Computed values

With r2SCAN+rVV10, we obtain for an Al atom (in C2H6Al; bonded to 2 C, and to 2 O of the surface) of the adsorbed product of the step O-H* + AlMe3 → O-AlMe2* + CH4 on hydroxylated anatase TiO2(001), with 4.7 terminal OH per nm² (coverage 0.78 per nm²) (remark: the real surface's full reconstruction is left out; the product may have lower forms) an Al-C bond length (min) of 1.95 Å, a maximum bond distance r_max(Al–C) of 1.97 Å, a shortest adsorbate–surface Al–O distance of 1.83 Å, a d_max(Al–O_surf) of 1.90 Å and a height above the topmost non-hydrogen atom of the adsorbate-free surface of 1.0 Å.